DFT results

According to r2SCAN+rVV10, a single Al adatom at a triangular-microfacet step edge (B step) on the (0001) face of Zn (remark: this method missed its lab check on barriers; the adatom is metastable, as it's lower once it enters or rearranges the surface; the saddle is unconfirmed) has a barrier for descending the step by a hop, from its upper edge of 0.312 eV.